DFT results

[ωB97M-V//ωB97X-D3(BJ)] gaseous COS, name: carbonyl sulfide (remark: the ion is at best metastable): carbon 2p content of the orbital containing the added electron in the relaxed negative ion = 29 %, sulfur 3p content of the orbital containing the added electron in the relaxed negative ion = 26 %, oxygen 2p content of the orbital containing the added electron in the relaxed negative ion = 20 %, carbon 2s content of the orbital containing the added electron in the relaxed negative ion = 13 %, fraction of the relaxed anion's excess-electron orbital outside the occupied free-atom shells = 12 %, rms radius of the anion orbital holding the extra electron after geometry relaxation = 1.8 Å